First-principles data

1. MoNaF6 (space group Fm-3m): MS-PBEl spin polarisation near the Fermi level 100 %, largest spin moment on one atom 0.887 μB
2. TiKCs2F6 (space group Fm-3m), biaxial ε∥ = -2.25%, (111) plane: LDA spin polarisation near the Fermi level 100 %, largest spin moment on one atom 0.697 μB
3. VWTa2Te8 (space group P3m1): GAM spin polarisation near the Fermi level 4.57 %, largest spin moment on one atom 1.239 μB
4. Mn3TaZr2 (space group P4/mmm), at the lattice parameters of Ti2TaMn3: r²SCAN spin polarisation near the Fermi level -51.43 %
5. Ir8Fe (space group I4/mmm): r2SCAN+rVV10 spin polarisation near the Fermi level 13.37 %, largest spin moment on one atom 3.086 μB
6. SnSiFe6Ge4 (space group P6/mmm): PBEsol spin polarisation near the Fermi level -54.62 %, largest spin moment on one atom 1.278 μB
7. Ce2O3 (space group P-3m1), -4.5% biaxial strain in the (11-20) plane, other dimensions held: PBEsol spin polarisation near the Fermi level 82.01 %, largest spin moment on one atom 0.866 μB, energy relative to the unstrained cell 62.42 meV/atom, mean in-plane stress, positive in tension -16.16 GPa
8. ScTi4Tl5 (space group P4/mmm): TM spin polarisation near the Fermi level 7.16 %, largest spin moment on one atom 0.395 μB